DFT results

r²SCAN+D3(BJ)-ATM gives the (11$\bar{2}$0) facet of Ag$_{2}$Cu$_{4}$Al (R3m, #160) (4.1 Å thick layer) an average DOS within approximately ±0.2 eV of the Fermi level of 0.377 states/eV per atom. PBEsol gives the (010) facet of TiNb$_{2}$Mo$_{3}$ (Cmm2, #35) (11.3 Å thick layer) an average DOS within approximately ±0.2 eV of the Fermi level of 1.110 states/eV per atom. r²SCAN+SOC gives the (101) facet of Nb$_{2}$Rh (I4/mcm, #140) (10.0 Å thick layer) an average DOS within approximately ±0.2 eV of the Fermi level of 1.073 states/eV per atom. r²SCAN-L gives CuGe$_{2}$As$_{3}$ (Imm2, #44) an average DOS within approximately ±0.2 eV of the Fermi level of 0.101 states/eV per atom. r2SCAN predicts that the (110) facet of VCr (Imma, #74) (4.7 Å thick layer) has an average DOS within approximately ±0.2 eV of the Fermi level of 1.074 states/eV per atom. r²SCAN+rVV10 predicts that the (010) facet of FePt$_{3}$Ni$_{4}$ (Immm, #71) (9.4 Å thick layer) has an average DOS within approximately ±0.2 eV of the Fermi level of 0.857 states/eV per atom and a largest local magnetic moment (spin contribution) of 3.543 μ_B. MS1 gives the (001) surface of La2AsSe (I41/amd) (6.1 Å film) an average DOS within approximately ±0.2 eV of the Fermi level of 0.483 states/eV per atom. HSE06 predicts that the (110) facet of TiSnS$_{3}$Se (Imm2, #44) (5.0 Å thick layer) has an average DOS within approximately ±0.2 eV of the Fermi level of 0.190 states/eV per atom. BEEF-vdW gives SrIr$_{2}$CuGa$_{4}$ (R$\bar{3}$m, #166) an average DOS within approximately ±0.2 eV of the Fermi level of 0.452 states/eV per atom. PBEsol predicts that the (001) facet of IrNi (I4$_{1}$/amd, #141) (5.6 Å thick layer) has an average DOS within approximately ±0.2 eV of the Fermi level of 1.794 states/eV per atom. BEEF-vdW predicts that the (100) RbK2PtO4 surface (#119) (15.8 Å film) has an average DOS within approximately ±0.2 eV of the Fermi level of 1.544 states/eV per atom. HSE12s predicts that the (010) facet of Y$_{3}$Si (Pnma, #62) (9.0 Å thick layer) has an average DOS within approximately ±0.2 eV of the Fermi level of 0.893 states/eV per atom. PBEsol predicts that the (10$\bar{1}$0) facet of Y$_{2}$PtAs$_{2}$ (P6$_{3}$mc, #186) (14.7 Å thick layer) has an average DOS within approximately ±0.2 eV of the Fermi level of 0.435 states/eV per atom. MVS predicts that a (0001)-oriented film of Cu$_{2}$Sn$_{3}$ (~13 Å thick, outermost Sn replaced by In) (remark: doubtful) has an average DOS within approximately ±0.2 eV of the Fermi level of 0.379 states/eV per atom. PBEsol gives the (11$\bar{2}$0) facet of RuCo$_{2}$Ni (R3m, #160) (7.6 Å thick layer) an average DOS within approximately ±0.2 eV of the Fermi level of 1.435 states/eV per atom, a spin polarization near the Fermi level of -33.04 % and a largest local magnetic moment (spin contribution) of 1.876 μ_B. HSE12s+SOC gives the (110) surface of TiTaW2 (F-43m) (11.2 Å film) an average DOS within approximately ±0.2 eV of the Fermi level of 1.023 states/eV per atom.